Computed values

Task: estimate the r2SCAN+rVV10 result for CsNaTlBr3 (P21/m, monoclinic).
Answer: volume 35.2 A^3/atom